DFT results

Within r2SCAN, La3ONSe2 in C2/m is found to have a mean electron effective mass of 0.95 electron masses.
YCu3O2(SeO3)2Cl in Pmmn was studied in r2SCAN, where its mean electron effective mass equals 3.60 electron masses.